Calculated properties

- NaO6VW (Cc): DFT (r2SCAN) calculated band gap 2.30 eV
- IrPd2PtCu4As (Amm2): r²SCAN+rVV10 formation enthalpy -0.09 eV/atom
- KV4O10F (Cm): hybrid DFT (HSE06) calculated band gap 2.88 eV
- CsO4RbTiZn (I-4): DFT (r2SCAN) formation enthalpy -2.37 eV/atom